Simulation summary

formula, case, theory, remark, result
breakdown of (CH₃)₂NNH₂* into N(CH₃)₂* and NH₂* on an Ru(0001) surface carrying a preadsorbed F layer of 11.8 atoms per nm², A = 1.02 nm², harmonic transition-state theory on rev-vdW-DF2, "this method missed its lab check on clean surfaces' barriers; the barrier may be too high, as the path starts above the reactants' lowest state; may be too fast, as any rise to the separated fragments isn't counted", log10 k_fwd (s⁻¹) at 200 °C -5.3; log10 k_fwd (s⁻¹) at 300 °C -2.2; log10 k_fwd (s⁻¹) at 400 °C -0.1
Cl on O's site in amorphous In-Ga-Zn oxide (In:Ga:Zn = 3:1:1), "at an O site originally bonded to Ga at 1.83 Å, In at 2.07 Å, In at 2.20 Å", r2SCAN meta-GGA, a learned potential made the glass; not checked against measurements; one site in one model; includes a lasting rearrangement of the glass, "reaction energy for filling the oxygen vacancy with ½Cl₂ (charge state 0 → +1, Fermi level at the CBM, negative if favorable) -2.59 eV; reaction energy for filling the oxygen vacancy with ½Cl₂ (charge state +2 → +1, Fermi level at the CBM, negative if favorable) -2.32 eV"